Task: estimate the DD-PBE0 on HSE06 geometries result for the complex formed by a C atom occupying an Al lattice site and a C atom occupying an O lattice site in sapphire (Al₂O₃) (q = 0, S = 1/2, approximately C1 symmetry).
Answer: total spin population on the Al atoms 0.09 electrons, total spin population on the C atoms 0.71 electrons and total spin population on the O atoms 0.20 electrons

Task: estimate the PBEsol on r²SCAN geometries result for a Ga atom occupying a Si lattice site in TiSi₂ in Cmcm, No. 63 (most favorable crystallographically distinct site) (remark: not checked against measurements).
Answer: dissolution energy of Ga with elemental bulk Ga and Si as reference states 0.14 eV

Q: What does ωB97M-V//r²SCAN+rVV10 give for the reaction Al(CH3)2* + H* → AlCH3* + CH4(g) (elimination from an adsorbed fragment; the group's CH3 leaves with the other site's H) at two bonded surface atoms (Ga-H and N-Al(CH3)2) on otherwise clean GaN(10-10) (1.32 nm² cell) (remark: not checked against measurements; the initial surface has a lower form; the surface rearranged as it relaxed)?
A: The net reaction energy to the desorbed, separated products is 1.21 eV and the reaction energy ΔE before by-product desorption, products adsorbed is 0.86 eV.

Task: estimate the PBEsol on HSE06 geometries result for a Zr atom occupying a La lattice site in hexagonal La₂O₃ in P3̄m1, No. 164 (charge 0, spin 1/2, about Cs symmetry, nucleus: Zr with 5 O at 2.06 to 2.17 Å, part of the defect and with the most spin) (remark: not checked against measurements; this charge is never the stable one).
Answer: C_Q(⁹¹Zr) -65.3 MHz

Task: estimate the rev-vdW-DF2//r²SCAN+rVV10 result for the ligand transfer F* + Ga(CH3)3 → CH3* + GaF(CH3)2, which hands CH3 to a top Sc atom (originally bonded to 5 F) on 5-coordinated surface site of ScF₃ (100) (1.62 nm^2 surface supercell) (remark: not checked against measurements).
Answer: adsorption energy of the unreacted molecule (negative = exothermic) -1.02 eV, reaction energy ΔE = E(separated products) − E(separated reactants) 1.42 eV, energy of the adsorbed products relative to the separated reactants, before desorption -0.01 eV and product desorption energy 1.43 eV

Q: What does HSE06 hybrid DFT give for Al on Si's site next to P on Si's site in ZrSiO4 in I41/amd (charge +1, spin 1/2, about Cs symmetry, nucleus: Al with 4 O at 1.71 to 1.81 Å, part of the defect, 1.81 Å from the atom with the most spin) (remark: the isotropic part lacks core polarization)?
A: The principal ²⁷Al hyperfine coupling of smallest magnitude is -19.1 MHz, the intermediate-magnitude principal value of the ²⁷Al hyperfine tensor is -23.0 MHz and the ²⁷Al principal hyperfine constant A_ii (largest in magnitude) is -23.8 MHz.

Task: estimate the CCSD(T)//ωB97X-D3(BJ) result for the gas-phase dissociative electron attachment e⁻ + ScCl2(NEt2) → ScCl2⁻ + NEt2 (remark: not checked against measurements; spin-contaminated).
Answer: reaction threshold energy from thermochemistry at 0 K 2.63 eV

Q: What does ωB97M-V/SMD//B3LYP-D4 give for the second intermediate in the aqueous cleavage of the Si-O bond of Si(OSiH3)2(O⁻)-OSiH3 (a cluster model of SiO2 in an alkali) by HF with H3O⁺ (3 further explicit waters, etchant at 1 mol/L, its parts already together, associative path; at this point: adduct)?
A: The WBI(Si–O_leaving) is 0.41, the IAO charge on the central Si atom is 1.91 e, the IAO atomic charge on the departing O atom is -0.86 e and the new-bond Si–F Wiberg index is 0.51.

Task: estimate the PBEsol on HSE06 geometries result for the complex formed by a Sr atom occupying a Zr lattice site and an O vacancy in monoclinic ZrO₂ (charge -1, spin 1/2, on the O site with 3 Zr at a mean 2.09 Å, about C1 symmetry, nucleus: Zr with 7 O at 2.04 to 2.29 Å, 3.53 Å from the atom with the most spin) (remark: not checked against measurements).
Answer: C_Q(⁹¹Zr) -22.0 MHz

Q: What does harmonic transition-state theory on r²SCAN+rVV10//rev-vdW-DF2 give for SiH₄* dissociation into SiH₃* and H* on Si-terminated NbSi₂(101̄2) with 9.1 preadsorbed Cl atoms per nm² (cell cross-section 1.53 nm^2) (remark: the same calculation in rev-vdW-DF2 missed its lab check on clean surfaces' barriers; the surface itself rearranges; an adsorbed state may be short-lived; the layer has a lower arrangement that the search missed; the layer rearranges into a higher form than its reference, and a lower one may exist; the search may have missed a lower arrangement of the layer; may include a further rebuilding of the surface; the barrier may be far too high, as the top wasn't joined to the reactant; no saddle, as the path falls straight to the products)?
A: The log10 k_fwd (s⁻¹) at 200 °C is 5.3, the log10 k_fwd (s⁻¹) at 300 °C is 6.1 and the log10 k_fwd (s⁻¹) at 400 °C is 6.7.

Q: What does optB88-vdW on rev-vdW-DF2 geometries give for an ordered monolayer of the carboxylic acid C7H5F9O2 (R-COOH → RCOO* + ½ H2, R = 1H,1H,2H,2H-perfluorohexyl) on clean (110) facet of NiAl (surface density 2.47 molecules per nm², 2 in each cell) (remark: not checked against measurements)?
A: The per-molecule reaction energy ΔE_r (from the uncoated surface and gaseous reactant, ΔE_r < 0 favorable) is -2.22 eV.

Q: What does optB88-vdW//rev-vdW-DF2 give for the decomposition of chemisorbed or physisorbed CH₃CH(CH₃)OH to surface-bound CH₃CH(CH₃)O and H on Si/Ti-terminated Ti₅Si₃(0001) (remark: not checked against measurements; the program warned about an electronic state)?
A: The reaction energy with each species adsorbed separately is -2.97 eV.

Task: estimate the result of a mean-field microkinetic model on r²SCAN+rVV10//rev-vdW-DF2 (worse than guessing on published processes) for thermal ALD of Ru on Ru(10-15) from Ru(dmpd)2, then O2 (doses: 10 Pa for 2 s then 100 Pa for 10 s, with 5 s purges, dmpd: 2,4-dimethylpentadienyl) (remark: this model missed its lab check; every site acts as a step edge in the model; the precursor already loosens a ligand as it lands; the model has no sink for the precursor's carbon, so any that stays limits growth; saturation is unsure, as dense layers rebuild the surface).
Answer: bottom of the ALD process temperature window, scan of 50–400 °C 200 °C

Q: What does DFT (PBEsol) give for IrAl₃ in P6₃/mmc, No. 194 (Na₃As-type crystal, [101̄0] tensile test, cell otherwise free to relax)?
A: The σ_true at 11.2% tensile strain is 9.17 GPa and the σ_true at 11.9% tensile strain is 9.24 GPa.

Q: What does r2SCAN meta-GGA give for interfacial F in the Ru(0001)/β-Si₃N₄(0001) coincidence-lattice supercell (area per solute 1.58 nm², supercell with 25:3 surface cells, rotation angle 30°, in-plane strains in Si₃N₄ of 2.6% and 2.6%) (remark: not checked against measurements; an idealized interface, with no sites tried inside the Si3N4; the fracture surfaces are metastable; includes a transfer of charge that parted faces wouldn't have)?
A: The free-surface segregation energy, solute on the Si₃N₄ fracture surface, referenced to a substitutional site in bulk ruthenium (negative if bound) is -6.53 eV.

Task: estimate the transition-state theory with Eckart tunneling on r²SCAN-D4//ωB97X-D3(BJ) result for the Rh(CO)₄ + HF abstraction channel of the gas-phase F + RhH(CO)₄ reaction (remark: not checked against measurements; in ωB97M-V at 300 °C it's limited by collisions, so only an upper bound; overstated, as the saddle lies below the reactants).
Answer: common logarithm of the high-pressure limiting rate coefficient in cm³ molecule⁻¹ s⁻¹ at 100 °C -9.3, common logarithm of the high-pressure limiting rate coefficient in cm³ molecule⁻¹ s⁻¹ at 200 °C -9.2, common logarithm of the high-pressure limiting rate coefficient in cm³ molecule⁻¹ s⁻¹ at 300 °C -9.2 and common logarithm of the high-pressure limiting rate coefficient in cm³ molecule⁻¹ s⁻¹ at 400 °C -9.1